DFT results

Formula  Symmetry  Method  Result
Ti<sub>3</sub>Pd<sub>12</sub>Cd  P4/mmm  DFT (r2SCAN)  mass density 10.57 g/cc; energy above the convex hull of competing phases -5 meV atom⁻¹; cohesive energy E<sub>c</sub> 4.61 eV/atom; electronic DOS g(E<sub>F</sub>) 0.36 per eV per atom
ordered Mg<sub>2</sub>Ge<sub>0.5</sub>Si<sub>0.5</sub>  R-3m  hybrid DFT (HSE06)  calculated energy gap 0.52 eV
BiSb<sub>3</sub>S<sub>6</sub>  Pmc2<sub>1</sub>  r²SCAN+rVV10  shear modulus G 18 GPa; E 46 GPa
cubic Y<sub>2</sub>O<sub>3</sub>  -  an optimally tuned hybrid (PBE-based, with a spin-orbit correction)  calculated lowest direct band gap minus fundamental band gap from the optimally tuned hybrid 0.02 eV
normal spinel MgAl<sub>2</sub>O<sub>4</sub>(100) slab  -  DFT (r2SCAN)  energy of adsorption of H<sub>2</sub>O at a metal or metalloid ion site -0.74 eV; energy of adsorption of NH<sub>3</sub> at a metal or metalloid ion site -0.87 eV; H<sub>2</sub>O adsorption energy minus NH<sub>3</sub> adsorption energy on a metal/metalloid cation 0.13 eV
Cu2Al3  P-3m1  DFT (r2SCAN)  transport spin polarization (negative if minority spins dominate) 0.00 %; minimum directional plasma frequency 5.79 eV; maximum directional plasma frequency ω<sub>p</sub>,max 6.42 eV; resistivity × mean free path (ρλ) 14.0 10⁻¹⁶ Ω m²; ρλ figure of merit along the optimum axis 13.3 10⁻¹⁶ Ω m²; resistivity times electron mean free path along the axis where the product is largest 15.5 10⁻¹⁶ Ω m²
SiTe  R3m  DFT (r2SCAN)  net spin moment 0.00 Bohr magnetons per atom
Li<sub>2</sub>HgSiO<sub>4</sub>  Pmn2<sub>1</sub>  r²SCAN+rVV10  K<sub>0</sub> 93 GPa
Ir<sub>2</sub>Pt  P-3m1  r²SCAN+rVV10  net spin moment 0.00 Bohr magnetons per atom
Ge<sub>2</sub>S  Cmcm  r²SCAN+D4  mass density 4.24 g/cc; energy above the convex hull of competing phases 76 meV atom⁻¹
Cs<sub>3</sub>IO<sub>5</sub>  Cmcm  DFT (r2SCAN)  K<sub>0</sub> 29 GPa
Ti2V4O9  P-3c1  DFT (r2SCAN)  calculated energy gap 0.74 eV